Simulation summary

When BaNi2Rh [R-3m, rhombohedral] is calculated with r2SCAN, the Ba 5d partial density of states at the Fermi level per eV per Ba atom is 0.11, the Ni 3d partial density of states at the Fermi level per eV per Ni atom is 1.73 and the Rh 4d partial density of states at the Fermi level per eV per Rh atom is 1.93.

We ran r2SCAN on Y4Fe7Ge6 [Im-3m] and found that its Y 4d partial density of states at the Fermi level per eV per Y atom is 0.54, its Fe 3d partial density of states at the Fermi level per eV per Fe atom is 0.69, its Ge 4s partial density of states at the Fermi level per eV per Ge atom is 0.015 and its Ge 4p partial density of states at the Fermi level per eV per Ge atom is 0.28.

We ran r2SCAN on MnFe3Ga2 [C2/c, monoclinic] and found that its Mn 3d partial density of states at the Fermi level per eV per Mn atom is 0.48, its Fe 3d partial density of states at the Fermi level per eV per Fe atom is 0.42, its Ga 4s partial density of states at the Fermi level per eV per Ga atom is 0.027 and its Ga 4p partial density of states at the Fermi level per eV per Ga atom is 0.17.

We ran r2SCAN on CrRu3Si2 [P4/mmm, tetragonal] and found that its Cr 3d partial density of states at the Fermi level per eV per Cr atom is 0.85, its Ru 4d partial density of states at the Fermi level per eV per Ru atom is 0.36 and its Si 3p partial density of states at the Fermi level per eV per Si atom is 0.11.